| compound | space group | functional | m$_{e}$* [mₑ] |
|---|---|---|---|
| Ba$_{2}$Sr$_{3}$CaTe$_{6}$ | C2/m | r2SCAN+rVV10 | 0.37 |
| RbNa2TlBr6 | R3 | r2SCAN+rVV10 | 1.20 |
| ZnIn$_{2}$SnSb$_{4}$ | I-42m | r2SCAN+rVV10 | 0.02 |
| Ra$_{2}$PtThO$_{6}$ | Fm-3m | r²SCAN | 0.75 |